With r²SCAN+rVV10, we obtain for a (11-22) slab of PbMg2I6 (P-31m) a surface energy γ of 0.23 J m⁻². Calculations on Cu2ZnSiS4 (Pnma) with r²SCAN+rVV10 yield a formation energy of -0.65 eV/atom. Calculations on Ba2Sr2Nb3O10 (I4/mmm) with r²SCAN+rVV10 yield a net spin moment of 0.00 μB per atom. With r2SCAN meta-GGA, we obtain for a (10-10) slab of Zr3Nb2Ga3B (P6_3/mcm) a surface energy γ of 1.85 J m⁻². Calculations on K4In2O3 (C2/m) with optB86b-vdW yield a net spin moment of 0.00 μB per atom. With r2SCAN meta-GGA, we obtain for pseudowollastonite (CaSiO3) (C2/c) a net spin moment of 0.00 μB per atom. With r2SCAN meta-GGA, we obtain for cubic CrN a theoretical density of 6.17 g/cm3, an E_compound − E_competing phases of -321 meV atom⁻¹ and a cohesive energy of the solid of 5.00 eV/atom. Experimentally, it has a density of 6.14 g/cm³ (cubic, theoretical) and a cohesive energy of 5.15 eV per atom (rock-salt). Calculations on NaLuO2 (C2/m) with HSE06 hybrid DFT yield a calculated E_gap of 5.65 eV.